At the one-shot HSE06 on r²SCAN+rVV10 orbitals and geometries level, a slab model of the monoclinic Hf₀.₅Zr₀.₅O₂ (110) surface (P21/c, free-standing, 8 cation layers) (38 Å² in-plane cell with alternate Hf and Zr layers, 2 O replaced by 2 × 2 F at each of the two surfaces) (remark: not checked against measurements) shows a γ_surf (mean of both faces, relative to the crystal and free HF and H2O at 0 K) of -0.37 J/m^2, an energy measured from bulk monoclinic (P21/c) and reservoirs of free HF and H₂O at 0 K of -111.3 meV per cation, a parent-crystal ΔE vs. bulk monoclinic (P21/c) of 0.1 meV per cation, a reaction energy relative to the bare film per O replaced by 2 F, consuming HF and releasing H₂O (negative if favorable) of -2.166 eV and an ionization energy shift with respect to the bare film (referenced to the bulk band edge, average of both faces) of 3.61 eV.

At the PBEsol on r²SCAN+rVV10 geometries level, a free-standing (-101) film of 8 cation layers cut from monoclinic (P21/c) ZrO2 (with 1 H2O taken up on each face per 35 Å² cell) (remark: the same calculation in r2SCAN+rVV10 missed its lab check) shows a γ_surf (mean of both faces, relative to the crystal and free H2O at 0 K) of 0.64 J/m^2 and a ΔE_ads per H₂O vs. the bare slab (exothermic if negative) of -1.547 eV.

At the r²SCAN+rVV10 level, an isolated slab with 6 metal-atom layers built from bulk ferroelectric Pca21 HfO₂ in the (100) orientation (polar c axis, coverage of 1 HCl per 25 Å² on each face) (remark: not checked against measurements) shows a γ_surf (mean of both faces, relative to the crystal and free HCl at 0 K) of 0.86 J/m^2, an energy with respect to the bulk monoclinic (P21/c) phase and isolated HCl at 0 K of 271.2 meV per cation, a parent-crystal ΔE vs. bulk monoclinic (P21/c) of 44.8 meV per cation and a ΔE_ads per HCl vs. the bare slab (exothermic if negative) of -1.774 eV.